When the reactant complex of the gas-phase protolysis Ta(CH3)3Cl2 + HI → Ta(CH3)2Cl2I + CH4 (singlet) is calculated with ωB97X-D3(BJ), the entropy at 298 K and 1 bar relative to the separated reactants is -106.8 J/(mol K) and the total Hirshfeld charge on the first reactant's atoms is -0.03 e.
We ran HSE06 on r2SCAN geometries on Ca on an interstitial site at the Shockley partial with a 90° angle between Burgers vector and dislocation line in elemental silicon (space group Fd-3m) (Burgers vector 1/6⟨112⟩, line along ⟨110⟩, glide plane (111), core structure: glide set, with the single-period reconstruction, one defect per 15.4 Å of line) (remark: not checked against measurements) and found that its most stable charge state (at the core, Fermi level at mid-gap) is 2 e, its most stable charge state (in the bulk, Fermi level at mid-gap) is 2 e, its transition level above the bulk valence band (+2/+1, at the core) is 0.80 eV and its transition level above the bulk valence band (+2/+1, in the bulk) is 0.92 eV.
We ran r2SCAN on an In atom (bonded to 6 O; 2.67 Å from the defect) at interstitial H (charge -1; as a hydroxyl; nearest metals Ga at 2.5 Å, In at 2.7 Å, In at 2.9 Å, In at 2.9 Å and In at 3.0 Å) in amorphous In-Ga-Zn oxide (In:Ga:Zn = 3:2:1) (remark: such values missed their lab check, which had only other elements; a learned potential made the glass; it may ionize in a larger cell; metals trap two of the electrons, and in HSE06 such forms are almost never as stable as charge +1; includes a lasting rearrangement of the glass) and found that its quadrupole coupling C_Q of ¹¹⁵In is 45 MHz and its field-gradient asymmetry η is 0.51.
We ran rev-vdW-DF2 on O₂ on the (211) surface of rhodium precovered with 2.8 CH₂CHCH₂ species per nm² (slab area 1.07 × 10⁻¹⁴ cm² per cell) and found that its shortest bond from adsorbate O to surface Rh is 1.94 Å and its O-O bond length within the adsorbate is 1.39 Å.